At the r2SCAN+D4 level, Nb2Si2P5 (space group R3m) shows a K0 of 57 GPa. According to DFT (r2SCAN), SrBi4Si3O13 (space group P6_3) has a ΔEf of -2.29 eV per atom.